Pb₃CdTe₄ (Imma), -2.4% biaxial strain in the (100) plane; r2SCAN meta-GGA; largest Pb–ligand distance in the first coordination shell 3.275 Å; out-of-plane strain normal to (100) 0.465 %